First-principles data

An Al atom (bonded to 3 Cl, and to Ge of the surface) of intact adsorbed AlCl3 on p(2×2) asymmetric-dimer phase of clean Si0.5Ge0.5(100) (adsorbed at a surface density of 0.82 × 10¹⁴ per cm²) was studied in r²SCAN+rVV10 (remark: one random arrangement of the alloy), where its length of the shortest aluminum–chlorine bond equals 2.09 Å, its maximum bond distance r_max(Al–Cl) equals 2.36 Å, its Al(adsorbate)-Ge(surface) bond distance equals 2.47 Å and its vertical offset Δz from the highest non-H atom of the pre-adsorption surface equals 1.7 Å.